First-principles data

Task: estimate the PBEsol result for CdBa2SbO6 [Fm-3m, #225].
Answer: DOS near E_F (about ±0.2 eV) 0.915 states/eV per atom, modulus of rigidity (Hill average) 48.88 GPa, modulus of elasticity (Hill average) 125.7 GPa, C11 166.2 GPa, C12 63.73 GPa and C44 47.39 GPa

Task: estimate the rev-vdW-DF2 result for Mo3RuCN [Imm2, #44].
Answer: DOS near E_F (about ±0.2 eV) 0.515 states/eV per atom